Calculated properties

LDA on r2SCAN+rVV10 geometries predicts that a free film of layered hexagonal (P63/mmc) AlN (bare, from bulk and surface energies alone) (remark: the same calculation in r2SCAN+rVV10 missed its lab check) has a thickness below which it is more stable than the wurtzite (P63mc) phase (at that phase's density) of 2.0 nm.